First-principles data

| compound | symmetry | method | remark | K/G | P-wave velocity V_P [km s⁻¹] | shear-wave speed c_s [km s⁻¹] | average acoustic velocity [km s⁻¹] | Debye temperature T_D [K] | minimum lattice thermal conductivity [W/m-K] |
|---|---|---|---|---|---|---|---|---|---|
| Ti10Ge7 | P-31m | r2SCAN | metallic, and in good metals electrons carry most of the heat | 1.57 | 6.52 | 3.82 | 4.24 | 501 | 1.2 |
| AlAu7 | #225 | r2SCAN | metallic, and in good metals electrons carry most of the heat | 7.53 | 3.26 | 1.09 | 1.24 | 143 | 0.45 |
| HgS2Ta | #166 | r2SCAN+rVV10 | metallic, and in good metals electrons carry most of the heat | 1.83 | 2.76 | 1.55 | 1.73 | 185 | 0.42 |
| Ni7Si8 | #10 | r2SCAN | metallic, and in good metals electrons carry most of the heat | 2.11 | 7.17 | 3.87 | 4.32 | 558 | 1.6 |
| Bi2La3Te | #164 | r2SCAN+rVV10 | metallic, and in good metals electrons carry most of the heat | 1.81 | 3.58 | 2.02 | 2.25 | 204 | 0.39 |
| Na2Mg(SeO4)2·2H2O | P-1 | r2SCAN | - | 1.80 | 4.99 | 2.82 | 3.14 | 423 | 1.2 |
| Mn2Os(CN)6 | P-31m | r2SCAN | - | 2.38 | 5.53 | 2.87 | 3.21 | 395 | 1.1 |
| OPtSc3 | #63 | r2SCAN | metallic, and in good metals electrons carry most of the heat | 2.27 | 5.40 | 2.85 | 3.18 | 373 | 0.95 |